Calculated properties

Compound & Space group & Case & Method & Double donor level (2+/+) above Ev [eV] & Double donor level (2+/+) below Ec [eV] \\
\hline
quartz (silica) & #154 & Pt interstitial (Pt_{i}), overall spin moment 0 μB when the defect charge is +2, 1 μB when it is +1 & DD-r2SCAN & 3.38 & 7.20 \\